DFT results

Ba3CuAg (space group P21/m) by r2SCAN+rVV10 -> largest atomic magnetic moment 0.05 Bohr magnetons, μ0M 0.02 T, abs((N_↑ − N_↓)/(N_↑ + N_↓)) at EF 3 %
HfMn2 (space group P63/mmc) by DFT (r2SCAN) -> largest atomic magnetic moment 3.13 Bohr magnetons, μ0M 0.00 T, abs((N_↑ − N_↓)/(N_↑ + N_↓)) at EF 0.00 %, energetic preference for ferromagnetism over the lowest-lying alternative ordering -143 meV per magnetic atom